Simulation summary

an N vacancy near the SiO₂/polar-GaN interfaces (0.7 Å into the GaN from interface 2, the N face, (000-1), of GaN against SiO2, at a site bonded to 3 Ga + 1 Si) was studied in HSE06 (remark: one site in one model; this method missed its lab check), where its Fermi-contact term A_iso for Ga-69, atom of highest spin density, q = 0 equals 1956.2 MHz.